Formula	Symmetry	Case	Theory	Remark	²⁹Si Fermi contact term [MHz]	Anisotropic ²⁹Si hyperfine constant b (A∥ = a + 2b) [MHz]
diamond cubic Si	Fd-3m	As on Si's site next to interstitial C, charge 0, spin 1/2, about Cs symmetry, nucleus: Si with 3 Si at 2.31 to 2.37 Å and 1 As at 2.34 Å, 3.36 Å from the atom with the most spin, mean of 2 alike	HSE06	sensitive to the k-mesh; the isotropic part lacks core polarization	-33.3	-5.50
4H-SiC	P63mc	interstitial C, 4H polytype, charge +1, spin 1/2, about C1 symmetry, nucleus: Si with 4 C at 1.83 to 1.88 Å, 2.58 Å from the atom with the most spin, mean of 2 alike	r²SCAN on HSE06 geometries	the isotropic part lacks core polarization	-78.4	-6.77